We ran r²SCAN+rVV10 on a nickel adatom on tantalum (110) and found that its d$_{min}$(adatom–Ta) at the lowest-energy adsorption site is 2.43 angstrom, its height above the topmost atom of the clean surface at the most stable adsorption site is 1.72 angstrom, its atoms-in-molecules (AIM) charge at the lowest-energy site is -0.67 e and its magnitude of the adatom's Hirshfeld magnetic moment (spin only) at the lowest-energy site is 0.00 μ_B.